Simulation summary

HSE06 on r2SCAN geometries predicts that an O atom (bonded to 1 In and 2 Ga; 3.43 Å from the defect) at interstitial H (charge +1; as a hydroxyl; nearest metals Ga at 2.5 Å, In at 2.6 Å, Ga at 2.7 Å, Ga at 2.8 Å and In at 3.2 Å) in a-InGaO (In:Ga = 1:2) (remark: such values missed their lab check; a learned potential made the glass) has an electric quadrupole coupling constant C_Q of the O-17 nucleus of 5.56 MHz.
HSE06 hybrid DFT predicts that Ag_{C} in C (Fd3̄m) (charge -1, spin 1, about C3v symmetry, nucleus: C with 3 C at 1.47 to 1.50 Å and 1 Ag at 1.90 Å, 1.9 Å from the atom with the most spin, mean of 3 alike) has a carbon-13 contact hyperfine coupling of 29.0 MHz, a ¹³C anisotropic hyperfine parameter b (A∥ = a + 2b) of 22.0 MHz, a net unpaired spin inside the atomic Voronoi polyhedron of 0.354 electrons, an atomic s spin population ρs (PAW sphere) of 0.016 electrons and a p-projected spin magnetization within the atom's PAW sphere of 0.237 electrons.
r2SCAN meta-GGA predicts that an O atom (bonded to 2 In and 1 Ga; 2.83 Å from the defect) at interstitial H (charge -1; as H on metal; nearest metals In at 1.8 Å, In at 2.1 Å, Zn at 3.0 Å, In at 3.1 Å and In at 3.4 Å) in amorphous In-Ga-Zn-O (In:Ga:Zn = 4:1:1) (remark: such values missed their lab check; a learned potential made the glass; usually not the lowest form at this charge) has an electric quadrupole coupling constant C_Q of the O-17 nucleus of 4.30 MHz and a ηQ of 0.65.
DFT (PBEsol) gives the band of the O-H stretch of weakly hydrogen-bonded OH bonded to Hf and Si (one mode per cell) at the reacting site before the step O-H* + (O)2HfCl2* → (O)3HfCl* + HCl (earlier: HfCl4 binds at O-H and loses Cl as HCl, then the grafted group loses Cl as HCl to another O-H) on a-SiO₂ surface at a coverage of 4.1 OH/nm² (cell covering 1.5 square nanometres) (remark: one small patch, and a learned potential made the glass) an average length of the stretching bonds of 0.986 Å.
r2SCAN on r2SCAN+rVV10 geometries gives a surface Zr atom (bonded to 7 O, and to O of the adsorbate; 1.2 Å below the adsorbate-free surface's top heavy atom) beside intact adsorbed RuCpEt(CO)2 on hydroxylated monoclinic ZrO₂ (1̄11) facet with 4.5 μ-OH groups per nm² (coverage = 0.75/nm2) a ground-state QTAIM charge of Zr of 2.70 e and a Bader atomic charge q(Zr) in the core-hole final state, hole charge counted of 2.73 e.
binary-encounter-Bethe (BEB) theory on G0W0 levels//ωB97X-D3(BJ) predicts that gaseous Mo(CF3)F5 (name: pentafluoro(trifluoromethyl)molybdenum) (remark: not checked against measurements) has a peak electron-impact TICS of 14.7 Å² and an electron energy E_max at peak ionization cross section of 118 eV.
HSE06 on r2SCAN+rVV10 geometries predicts that t-HfO₂:Na (P42/nmc) with 6.25% Na on the cation sublattice and 4.69% charge-compensating V_O on the O sublattice (zero pressure, one Hf₃₀Na₂O₆₁ SQS) (remark: not checked against measurements; the tetragonal cell is distorted, and is tetragonal only on average) has a calculated bandgap energy (counting any defect levels) of 6.03 eV.
r2SCAN+rVV10 gives the enol tautomer of acetylacetone on pristine NiO(100) (molecular adsorption, coverage 0.73 nm⁻²) (remark: no Hubbard U) a deformation energy of the substrate of 0.08 eV, an adsorbate preparation energy of 0.04 eV, an interaction energy of the deformed adsorbate and surface of -1.39 eV and an Ec^nl contribution to E_ads of -0.51 eV.
one-shot HSE06 on r2SCAN+rVV10 orbitals and geometries gives a free-standing (101) film of 5 cation layers cut from tetragonal (P42/nmc) HfO2 (indexed on a 3.6 × 3.6 × 5.2 Å cell, with 5 H2O taken up on each face per 45 Å² cell) (remark: not checked against measurements; it may have no barrier to the lower form; only metastable) an E_rel w.r.t. monoclinic P21/c bulk and H₂O(g) at 0 K of 49.8 meV per cation.
LAK gives interstitial F in a stack of amorphous Ta2O5 between TiN(001) electrodes with 5.2 more O per nm² (2.0 Å from the electrode's outer plane at interface 1, 8.6×10¹³ per cm²) (remark: one site in one model; not checked against measurements) a ΔEf at the gate-electrode Fermi level, F₂ molecules as reference of -2.94 eV.
r2SCAN meta-GGA gives an O atom (neighbours Ga at 1.85 Å (which has 4 O), Zn at 1.91 Å (5 O), Zn at 1.96 Å (4 O); 2.95 Å from the defect) at interstitial H (charge -1; as H on metal; nearest metals Ga at 1.7 Å, Zn at 1.8 Å, Ga at 2.2 Å, Zn at 3.0 Å and Ga at 3.1 Å) in a-GaZnO (Ga:Zn = 2:1) (remark: such values missed their lab check; a learned potential made the glass; usually not the lowest form at this charge) an electric quadrupole coupling constant C_Q of the O-17 nucleus of 4.45 MHz and a ηQ of 0.65.
r2SCAN meta-GGA predicts that BAs (F-43m) (under a constant hydrostatic pressure of 4 GPa, in shear on (111) along [11-2], other stresses relaxed, stress and strain counted from the hydrostatic state) has a strain enthalpy ΔH at shear strain γ = 42% of 543.3 meV per atom, a strain enthalpy ΔH at shear strain γ = 45.5% of 605.7 meV per atom, a strain enthalpy ΔH at shear strain γ = 49% of 667.8 meV per atom, a strain enthalpy ΔH at shear strain γ = 52.5% of 729.0 meV per atom and a strain enthalpy ΔH at shear strain γ = 56% of 788.9 meV per atom.